Computed values

Au7Ga2 (P-62m) by r2SCAN -> real part of the relative permittivity at 633 nm -15, ε″(633 nm) 18
Ti2NbC2 (C2/c) by r2SCAN -> real part of the relative permittivity at 633 nm 2.6, ε″(633 nm) 18
Ca2Rh2Zn3Ga (Cm) by r2SCAN -> real part of the relative permittivity at 633 nm -7.2, ε″(633 nm) 17
AgAu5Si (P4/mmm) by r2SCAN -> real part of the relative permittivity at 633 nm -18, ε″(633 nm) 12
IrPtSn2 (P-3m1) by r2SCAN -> real part of the relative permittivity at 633 nm -8.1, ε″(633 nm) 14
GdMnGe (Pnma) by r2SCAN -> real part of the relative permittivity at 633 nm 8.3, ε″(633 nm) 19
Pt4AgZn5 (P4/mmm) by r2SCAN -> real part of the relative permittivity at 633 nm -7.6, ε″(633 nm) 13
YCu3Pd4O12 (Im-3) by r2SCAN+U -> real part of the relative permittivity at 633 nm 9.9, ε″(633 nm) 10
La6PSe3S2 (C2/m) by r2SCAN+rVV10 -> real part of the relative permittivity at 633 nm -0.34, ε″(633 nm) 1.8
MgRhGa (I4mm) by r2SCAN -> real part of the relative permittivity at 633 nm 0.95, ε″(633 nm) 13
HfPd4Al3 (R-3m) by r2SCAN -> real part of the relative permittivity at 633 nm -1.2, ε″(633 nm) 18
Ti3Bi (Pm-3n) by r2SCAN -> real part of the relative permittivity at 633 nm -2.8, ε″(633 nm) 23
Y3AuAl2 (P4/mmm) by r2SCAN -> real part of the relative permittivity at 633 nm -0.11, ε″(633 nm) 23
HgInBr (P4/nmm) by r2SCAN+rVV10 -> real part of the relative permittivity at 633 nm 9.0, ε″(633 nm) 6.7
MnRhZn2 (I4/mmm) by r2SCAN -> real part of the relative permittivity at 633 nm 6.6, ε″(633 nm) 19
Sc2SbTe (R-3m) by r2SCAN+rVV10 -> real part of the relative permittivity at 633 nm 6.8, ε″(633 nm) 8.4